Calculated properties

Compound  Symmetry  System  Theory  Remark  Electron affinity χ [eV]
PdSnS4  P2/m, no. 10  two-dimensional crystal, thickness 1 layer  r2SCAN  -  5.49
half-Heusler ZrPdGe (110)  -  d_slab = 8.6 Å  LAK  -  3.78
Pb3CdSeTe3 (010)  Amm2, no. 38  d_slab = 22.0 Å  HSE06  doubtful: the cell's symmetry or starting geometry may have kept it from a lower structure  4.14
hafnium germanate (100)  P-421m, no. 113  d_slab = 11.6 Å  PBEsol  -  4.92
ytterbium(II) bromide (010)  Pnnm, no. 58  d_slab = 13.5 Å  TASK  4f levels left out  1.10
KZnP  P-6m2  (11-20) surface, 8.1 Å film  r2SCAN  -  2.08
magnesium tungstate  C2/c, no. 15  two-dimensional crystal, 2 layers thick  OFR2  -  4.05
Gd2ZrO5  Cmcm  (001) surface, 5.4 Å film  r2SCAN  -  1.26
Sr2Sc2O5 (010)  C2/m, no. 12  d_slab = 8.2 Å  HISS  -  1.02
ZnSnAsSb  Cc  (010) surface, 12.9 Å film  HSE06  -  4.28
ordered Mg0.2Cd0.2Zn0.6Te  -  slab cut parallel to the (010) plane, thickness ≈ 9 Å, indices referred to the ordered cell, Se substituted for the outermost Te  HSE06  -  3.47
Pb4SnSe2Te3  C2/m  (010) surface, 4.4 Å film  r2SCAN  -  3.44
calcium nitride fluoride (001)  Fd-3m, no. 227  d_slab = 4.9 Å  PBEsol  -  1.65
ordered LiBa0.5Ca0.5P (11-20)  P-3m1, no. 164  d_slab = 8.8 Å  HSE06  -  1.83
germanium dioxide (001)  Pnma, no. 62  d_slab = 12.2 Å  EV93  -  5.86
Sn3GeS4Se4  Pm  sheet, 2 layers  HSE06+D3  -  5.19
BaSI (010)  C2/m, no. 12  d_slab = 12.7 Å  PBEsol  -  3.01
CsBaIrH6 (110)  F-43m, no. 216  d_slab = 8.8 Å  PBEsol  -  1.75
ordered PbCdS1.5Te0.5 (010)  Cm, no. 8  d_slab = 10.2 Å  HSEsol+SOC  -  3.88
AuSnInSe3 (010)  Cmcm, no. 63  d_slab = 13.9 Å  HSE06  -  3.77
Mg2ZnN2 (100)  C2/m, no. 12  d_slab = 18.5 Å  r2SCAN+D3(BJ)-ATM  -  3.43
Sr2VN3  C2/c  (001) surface, 6.1 Å film  r2SCAN  -  1.85
ordered Ge0.5Si0.5O2 (010)  Cmmm, no. 65  d_slab = 9.2 Å  HSE06  -  4.61
BeTl2GeTe4 (001)  I-42m, no. 121  d_slab = 9.8 Å  HSE06  -  4.42
ordered K0.5Na0.5C (010)  Pnma, no. 62  d_slab = 13.6 Å  HSE06  -  0.84
Pb3SnSe4  -  slab cut parallel to the (110) plane, parent-cubic {100} orientation, thickness of about 12 Å, with replacement of the outermost tin by germanium  HISS  -  3.32
ordered Hg0.75Zn0.25Te (11-20)  R3m, no. 160  d_slab = 4.5 Å  PBEsol+D3  -  3.28
Na6MgSn2 (001)  C2/m, no. 12  d_slab = 9.2 Å  HSE06  -  2.63
Hf2CN4  P-3m1  (11-20) surface, 8.8 Å film  LAK  -  2.97
PtTeCl2  P-1, no. 2  two-dimensional crystal, 4 layers thick  HSE06  -  5.53
ordered PbS0.5Te0.25Se0.25  -  two-dimensional crystal  r2SCAN  doubtful  2.82
Ge2ZrF8  C2/m  sheet, 3 layers  vdW-DF2  -  3.15